First-principles data

| compound | space group | method | remark | mixing enthalpy (reference states: Al and Ga, both in space group Fm-3m) [meV/atom] |
|---|---|---|---|---|
| tetragonal ordered Al0.5Ga0.5 | P4/mmm, No. 123 | PET-OMat-S (machine-learned potential) | doubtful: the cell and its end members may not have kept one structure | 27.17 |